First-principles data

Task: estimate the DFT (r2SCAN) result for orthorhombic Tl2Au4S3 (Pmmn).
Answer: static k value 19.5